r²SCAN on r²SCAN+rVV10 geometries run on hydrogenated amorphous silicon carbide (SiC:H) with 42% H (modelled as Si40C44H60), reaction Si-Si + HCl → Si-Cl + H-Si of one molecule with one Si-Si bond, at one 2.39 Å bond picked as typical, with the attacked Si bonded to 2 C and 2 Si, and the leaving Si to 1 H, 2 C and 1 Si at angles of 98°, 116° and 116° to the bond (remark: not checked against measurements; the glass is a bond-switching model) finished: pre-reactive complex energy relative to the separated reactants (free molecule and empty glass) = 0.46 eV
rev-vdW-DF2 on r²SCAN+rVV10 geometries run on porous organosilicate glass (SiCOH) with a CH3:Si ratio of 2:3 (Si27C18O45H54 model), reaction Si-O + H2O → Si-OH + H-O of one molecule with one Si-O bond, site selected as typical, Si–O distance 1.63 Å, first shell of 3 O and 1 C for the attacked Si and 2 Si for the leaving O, Si–O–Si = 134° (remark: not checked against measurements; the glass is a bond-switching model) finished: pre-reactive complex energy relative to the separated reactants (free molecule and empty glass) = -0.35 eV